a-Al2O3 (7.2 F/nm²), F atom (bonded to Al of the surface) of reacted CF2 (split into CF (on Al and O) and F (on Al)), coverage = 0.90/nm2
functional: PBEsol ΔSCF on r²SCAN+rVV10 geometries
remark: not checked against measurements; one small patch, and a learned potential made the glass; the surface is metastable, as it has a lower form; other products may be lower
F 1s XPS chemical shift referenced to the F atom bonded to C in the free CF2 molecule: -4.04 eV

P on Si's site with added H near the interface of HfO2/SiO2 on Si(001), 3.1 Å inside the Si from interface 1, where its top (001) surface meets SiO2
functional: r2SCAN
remark: one site in one model; the passivant doesn't stay bonded at the defect; this method missed its lab check
Si–H interatomic distance, q = 0: 1.487 Å
harmonic wavenumber of the Si-H stretching vibration for charge state 0: 2120 cm^-1
anharmonic Si-H stretch wavenumber, charge state 0: 2008 cm^-1
harmonic vibrational frequency of the Si-D stretch, charge 0: 1525 cm^-1
Si-D stretch frequency including anharmonicity, defect charge 0: 1468 cm^-1

m-HfO2, calcium substituting for hafnium adjacent to an oxygen vacancy, O site surrounded by 3 Hf atoms averaging 2.08 Å away, m_tot(q = -1) = 1 μB, m_tot(q = -2) = 0 μB, q = -2 not in its ground-state configuration
functional: DD-r²SCAN
remark: such values missed their lab check
Franck–Condon energy EFC in final charge state -1, from the ground-state geometry of initial charge state -2: 0.97 eV
electron–phonon coupling strength (Huang–Rhys factor) in charge state -1, from the geometry of charge state -2: 27
effective phonon frequency ħΩ for charge state -1 in the -1/-2 configuration coordinate diagram: 29 meV
Franck–Condon energy EFC in final charge state -2, from the ground-state geometry of initial charge state -1: 0.90 eV
electron–phonon coupling strength (Huang–Rhys factor) in charge state -2, from the geometry of charge state -1: 26
effective phonon frequency ħΩ for charge state -2 in the -1/-2 configuration coordinate diagram: 27 meV

cubic ordered Mg0.25Zn0.75Se (space group P-43m), interstitial carbon, ordered phase of the alloy
functional: r²SCAN with HSE06 band edges
remark: a lower state may be missing
highest thermodynamically stable charge state: 2 e
lower limit of the stable charge states: -1 e

(001)-oriented polar orthorhombic HfO2 (space group Pca2_1) between short-circuited (110)-oriented niobium electrodes, body-centred cubic Nb strained onto a film of 8 cation planes, atomically abrupt contacts, single-domain state, zero of polarisation at cubic fluorite
functional: PBEsol with a finer k-mesh on r²SCAN+rVV10 geometries
remark: the same calculation in HSE06 missed its lab check
n-type Schottky barrier with polarisation pointing towards the interface: 1.66 eV

reaction Rh(MeCp)(chd)* → Rh(cyclo[C(CH2)CHCHCHCH])(chd)* + H* on Rh(211) precovered with 7.9 O per nm², 1.78 nm² cell, chd: 1,3-cyclohexadiene
functional: harmonic transition-state theory on rev-vdW-DF2
remark: this method missed its lab check on clean surfaces' barriers; the layer rearranges into a higher form than its reference, and a lower one may exist; an adsorbate's ring lies on the surface, and has nearly left its metal; may be too fast, as any rise to the separated fragments isn't counted
log10(kf/s⁻¹) at 200 °C: 7.2
log10(kf/s⁻¹) at 300 °C: 8.2
log10(kf/s⁻¹) at 400 °C: 8.9

H-terminated Si0.5Ge0.5(100)-(2×1) with one H per dimer atom, etch step (*Ge)2(*SiH)Ge• + Cl2(g) → (*Ge)2(*SiH)GeCl + Cl(g) (the dangling bond taking Cl from Cl2), 1.22 nm² surface cell
functional: r²SCAN+rVV10
remark: its k-points omit Γ, so the gap may be too wide; one random arrangement of the alloy
position of the slab's highest filled level prior to reaction, with the vacuum level set to zero: -4.99 eV
vacuum-referenced lowest unoccupied eigenvalue of the slab prior to the step: -4.10 eV

a 6-atom Sn cluster on 4H-SiC(0001), with one H on each top Si atom, lowest form found, unreacted with the surface
functional: PBEsol
remark: the same calculation in r2SCAN+rVV10 missed its lab check
average adatom–adatom binding energy per atom of the cluster, isolated-adatom reference (positive = attractive): 2.43 eV
ΔE for detaching one adatom to infinite separation on the surface: 3.33 eV
fragmentation energy into adsorbed clusters of 4 and 2 atoms: 4.31 eV
fragmentation energy into adsorbed clusters of 3 and 3 atoms: 5.01 eV

Ni at the Rh(111)/TaN(0001) coincidence interface with N-terminated WC-type TaN, substituting on the most open Rh site, one solute atom per 1.00 nm², matched at 16:13 surface cells, rotated by 13.9°, TaN strained by 1.5% and 1.5%
functional: r2SCAN
remark: not checked against measurements; an idealized interface, with no sites tried inside the TaN
segregation energy ΔE_seg from a bulk Rh substitutional site (negative if bound): -0.04 eV

a-InGaO (In:Ga = 1:5), O atom (bonded to 3 Ga at 1.81 to 1.91 Å), quenched structure 5, no defects
functional: r²SCAN with semicore states
remark: such values missed their lab check; a learned potential made the glass
nuclear quadrupole coupling constant C_Q of ¹⁷O: 5.67 MHz

Ir(111) (clean surface), ordered monolayer of the alkyne C10H18 (R-C≡CH → RCC* + ½ H2, R = octyl), molecules packed at 3.93 per nm², 1 to a cell
functional: optB88-vdW on rev-vdW-DF2 geometries
remark: not checked against measurements; noisy by about 0.05 eV
bare-substrate work function: 5.77 eV

oxidation of the Si-Si linkage in Si(SiH3)(OH)2-SiH3 (a molecular model of silicon) in aqueous media with H2O2 as the oxidant, 1 further explicit water, etchant at 1 mol/L, an alternative to the lowest path found, one-step oxidation
functional: ωB97M-V/C-PCM//B3LYP-D4
remark: this method missed its lab check
Gibbs energy of activation at 25 °C taken as the largest increase from the reactants or any preceding minimum: 122.4 kJ mol⁻¹

amorphous indium silicon zinc oxide (In:Si:Zn = 3:1:2 in atomic ratio) with interstitial hydrogen, sample #1, 145 atoms
functional: r²SCAN + transition-state theory
remark: a learned potential made the glass; the activation energy is too high, to judge by measurements on In-Ga-Zn oxides
Arrhenius activation energy of the defect diffusivity (q = +1, 100–400 °C): 1.32 eV
log D0 (base 10, D0 in cm²/s) from the Arrhenius relation D = D0 exp(-Ea/kT), q = +1, 100 to 400 °C: -1.5

Ge, substitutional tungsten, at the measured lattice, charge -1, spin 1/2, about D2d symmetry, nucleus: Ge with 1 W at 2.45 Å and 3 Ge at 2.45 to 2.46 Å, 2.45 Å from the atom with the most spin, mean of 4 alike
functional: DD-PBE0 on HSE06 geometries
remark: the isotropic part lacks core polarization
⁷³Ge isotropic HF parameter a: 15.1 MHz
uniaxial part (A∥ − A_iso)/2 of the Ge-73 hyperfine tensor: 0.30 MHz

porous organosilicate glass (SiCOH) with two methyl groups to three Si (modelled as Si27C18O45H54), reaction Si-CH3 + CH3OH → Si-OCH3 + CH4 of one molecule with one Si-CH3 bond, at one 1.84 Å bond picked for a low transition state, with the attacked Si bonded to 3 O and 1 C, and the leaving C to 3 H and 1 Si at angles of 110°, 111° and 111° to the bond
functional: r²SCAN+rVV10
remark: barely checked against measurements; the glass is a bond-switching model; probably about 0.2 eV too low, to judge by coupled cluster on molecules
energy of the transition state with respect to the separated reactants (free molecule and glass): 1.49 eV
reaction barrier measured from the molecule's most stable state beside the bond: 2.01 eV

the reaction CH3OH* → CH3O* + H* on Mo(110) precovered with 2.9 (CH3)3CN per nm², 1.75 nm² cell
functional: rev-vdW-DF2
remark: this method missed its lab check on clean surfaces' barriers; any barrier to entering the layer is left out
apparent activation barrier, referenced to the gas-phase reactant: -0.26 eV

m-ZrO2 in P21/c with S replacing anions on 1.56% of anion sites, Zr32O63S cell at its equilibrium lattice parameters
functional: r²SCAN+rVV10
mean static dielectric constant at fixed strain: 20.6
lowest principal clamped static permittivity ε^S: 16.8
intermediate principal value of the clamped static dielectric tensor: 21.5
largest principal static relative permittivity ε^S: 23.6

reaction Ru(CH2CHCHCH2)(PhEt)* → Ru(CH2CHCHCH)(PhEt)* + H* on Ru(0001) precovered with 1.3 PhEt per nm², 1.59 nm² cell, PhEt: ethylbenzene
functional: rev-vdW-DF2
remark: this method missed its lab check on clean surfaces' barriers
difference in gas-referenced transition-state energy between the covered and clean surfaces (covered − clean): 0.77 eV

gaseous Al(OH)2Cl
functional: ωB97X-D3(BJ)
dipole moment: 1.82 D

aqueous [Cu(C6H12NO4)(H2O)2]⁺, distorted octahedral, doublet, ligand bound by 2 alcohol OH, 1 amine N and 1 carboxyl O, protonated at coordinated alcohol O ×2; ligand, in any protonation state: bicinate
functional: B3LYP-D4/C-PCM with no outer waters
copper–carboxyl oxygen bond length: 1.949 Å
Cu–N coordination bond length for the ligand's amine group: 2.063 Å
bond length from Cu to the ligand's alcohol OH: 2.384 Å
minimum Cu–O(H2O) bond distance: 2.037 Å
longest Cu–OH2 bond length: 2.060 Å

aqueous conversion of [Sb(O2)(OH)5]²⁻ (octahedral, singlet, ligand bound by 1 O) to [SbO(HO2)(OH)4]²⁻ (octahedral, singlet, ligand bound by 1 O, protonated at O), balanced by liquid water; ligand, in any protonation state: peroxide
functional: r²SCAN-D4/SMD//B3LYP-D4 with no outer waters
remark: not checked against measurements
ΔG°(25 °C): -1.1 kJ mol⁻¹

H-terminated Si(111) with an additional 6.9 H per nm², recoil ejection of H from the surface, 4.243 eV H recoil perpendicular to and away from the surface, outermost site, 1 H–Si surface bond, cell area 1.15 nm², 0 K, one run
functional: r²SCAN molecular dynamics
F_restoring on H at t = 1.94 fs: 2.20 eV/Å
F_restoring on H at t = 4.16 fs: 2.75 eV/Å
F_restoring on H at t = 7.02 fs: 1.93 eV/Å
F_restoring on H at t = 11.61 fs: 0.90 eV/Å
F_restoring on H at t = 20.76 fs: 0.32 eV/Å

ZnO, interstitial iron, defect conc. 1E20/cm3, q = +3, 5 unpaired e⁻, directional avg., excl. free-carrier scattering
functional: r²SCAN + T-matrix and Boltzmann transport
remark: this method missed its lab check on dopants that give free carriers; the defect's scattering is probably a little low; leaves out scattering by the defect's spin or reorientation
LTC at 300 K with the defect modelled as massless and altering only the interatomic force constants: 20.1 W/mK

a-SiOₓ (x = 1.5, Si44O66 model), reaction Si-O + H2 → Si-H + H-O of one molecule with one Si-O bond, at one 1.66 Å bond picked for a low transition state, with the attacked Si bonded to 3 O and 1 Si, and the leaving O to 2 Si at an angle of 121° to the bond, in the product
functional: r²SCAN+rVV10
remark: the glass is a bond-switching model
leaving-group distance d(Si–O_lg) at the attacked Si: 2.27 Å
r(Si_attacked–H_mol) for the molecule's attacking atom: 1.50 Å
d(H_attacking–H_transferred): 2.39 Å
distance between the leaving-group oxygen and the transferring hydrogen: 0.97 Å

baddeleyite (ZrO2), lanthanum substituting for zirconium adjacent to nitrogen substituting for oxygen, charge +1, spin 1/2, on the O site with 3 Zr at a mean 2.09 Å, about C1 symmetry, nucleus: Zr with 6 O at 2.06 to 2.29 Å and 1 N at 2.31 Å, 2.31 Å from the atom with the most spin
functional: PBEsol on HSE06 geometries
remark: the isotropic part is numerically unsure by about 3 MHz; the isotropic part lacks core polarization
isotropic component of the ⁹¹Zr hyperfine tensor: 8.11 MHz

thermal ALD of HfN on Hf/N-terminated HfN(100) from HfCpCl3, then (CH3)3CNH2, doses: 10 Pa for 2 s then 100 Pa for 10 s, with 5 s purges
functional: a mean-field microkinetic model on r²SCAN+rVV10//rev-vdW-DF2 (worse than guessing on published processes)
remark: this model missed its lab check; the model lacks some of a nitride's states, so a lack of growth may be false; growth from the precursor alone may be false; the model has no sink for the precursor's carbon, so any that stays limits growth; no growth of HfN; that may be false, as this functional puts deposition too far uphill
net Hf gain per ALD cycle at a substrate temperature of 100 °C: 0.00 atoms/nm²
net N gain per ALD cycle at a substrate temperature of 100 °C: 0.00 atoms/nm²

a-Ta2O5 (4.7 OH/nm²), N atom (in C7H12NOZr; bonded to 2 C and Zr) of the adsorbed product of the step O-Zr(C5H5)(NMe2)2* + H2O → O-Zr(C5H5)(NMe2)(OH)* + HNMe2 (earlier: ZrCp(NMe2)3 binds at O-H and loses NMe2 as HNMe2), coverage = 0.79/nm2
functional: HSE06 ΔSCF on r²SCAN+rVV10 geometries
remark: not checked against measurements; one small patch, and a learned potential made the glass; the surface is metastable, as it has a lower form; the product may have lower forms
N 1s core-level binding-energy shift relative to N bonded to 2 C and Zr in gaseous ZrCp(NMe2)3, averaged over 3 such atoms: -0.17 eV

hexagonal Pd2Si (space group P-62m), aluminum substituting for palladium, most favorable crystallographically distinct site
functional: r2SCAN
remark: not checked against measurements
defect formation energy of dissolved Al, chemical potentials fixed by bulk Al and bulk Pd: 0.49 eV

amorphous In-Zn oxide (In:Zn = 5:1), In atom (with a share of the trapped electrons; neighbours O at 2.20, 2.24, 2.25 and 2.26 Å; nearest metal In at 2.98 Å; 2.81 Å from the defect) at interstitial H (charge -1; as a hydroxyl; nearest metals Zn at 2.5 Å, Zn at 2.7 Å, In at 2.8 Å, In at 2.8 Å and In at 2.9 Å)
functional: r2SCAN
remark: not checked against measurements; a learned potential made the glass; it may ionize in a larger cell; metals trap two of the electrons, and in HSE06 such forms are almost never as stable as charge +1; without the cell's charged background, about 0.2 eV higher per unit of positive charge; with the core hole its sign may differ
initial-state In 1s core-level binding energy shift relative to the In average in the defect-free film: 0.95 eV
defect-induced initial-state shift in the In 1s binding energy of the same atom: 0.47 eV

amorphous InGaZnO_x (In/Ga/Zn molar ratio 3/2/1), Ga atom (bonded to 5 O at 1.87 to 2.11 Å), quenched structure 7, no defects
functional: r²SCAN with semicore states
remark: such values missed their lab check; a learned potential made the glass
C_Q(⁷¹Ga): -11.8 MHz

an O vacancy near the interface of HfO2 on Ga-terminated GaAs(001), 4.4 Å into the amorphous HfO2 from interface 2, the lower cation-terminated (001) face of GaAs against HfO2, at a site bonded to 3 Hf
functional: HISS
remark: one site in one model; shallow levels aren't counted; a lower structure may be missing
stable charge state across the GaAs band gap: 2 e

Rh interstitial in a-MgSiO3, in charge state -1, EF = (E_VBM + E_CBM)/2, averaged over the most favourable site per cell
functional: HSE06 on r²SCAN geometries
remark: not checked against measurements; a learned potential made the glass
solution energy relative to a free Rh atom: -0.62 eV